First-principles data

At the DD-RSH-CAM level, substitutional calcium on the hafnium site in o-hafnium dioxide (Pca2$_1$) (remark: a further charge may be stable) shows a q$_{max}$ (stable charge states) of 0.00 e and a lower limit of the stable charge states of -2 e.
At the HSE06 on r2SCAN geometries level, a Zn atom (neighbours O at 1.94, 2.15 and 2.26 Å; H at 1.62 Å; nearest metal Zn at 2.80 Å; 1.34 Å from the defect) at an O vacancy holding one H (charge 0; as H on metal; the missing O was bonded to 1 In and 2 Zn; nearest metals Zn at 1.3 Å, Zn at 2.1 Å, In at 2.1 Å, Ga at 3.1 Å and Zn at 3.7 Å) in low-density a-InGaZnO$_4$ (ρ = 5.53 g/cm³) (remark: not checked against measurements; a learned potential made the glass; it may ionize in a larger cell; the isotropic part lacks core polarization; this form is never the stable one in HSE06) shows a ⁶⁷Zn isotropic hyperfine parameter A$_{iso}$ of 76.7 MHz, a principal value of A(⁶⁷Zn) with the smallest magnitude of 68.6 MHz, an intermediate-magnitude principal component of the zinc-67 hyperfine interaction of 72.5 MHz and a largest-magnitude principal component of the zinc-67 hyperfine interaction of 88.9 MHz.
At the HSE06 on r2SCAN geometries level, an O atom (bonded to 1 In and 2 Ga; 2.96 Å from the defect) at an O vacancy holding two H (charge +2; as one H on metal and a hydroxyl; the missing O was bonded to 1 In and 3 Ga; nearest metals Ga at 1.9 Å, Ga at 2.2 Å, Ga at 2.3 Å, In at 2.5 Å and Ga at 3.6 Å) in non-crystalline In-Ga oxide of metal composition In:Ga = 1:5 (remark: such values missed their lab check; a learned potential made the glass) shows a nuclear quadrupole coupling constant C_Q of ¹⁷O of 5.39 MHz.
According to r²SCAN, β-Ga2O3 (C2/m) with F on 1.11% of the O sites (6.3×10²⁰ cm⁻³) (periodic array of neutral dopants, site beside 3 Ga (1 of them tetrahedral), at the undoped r2SCAN lattice, site symmetry m, no spin-orbit coupling) (remark: not checked against measurements; another form is close in energy, and other methods may prefer it) has a root-mean-square matrix element for electron scattering by dopants, multiplied by the cell volume, at wavevector transfer 0.56 Å⁻¹ and 0.92 eV from the band edge of 54 eV Å³.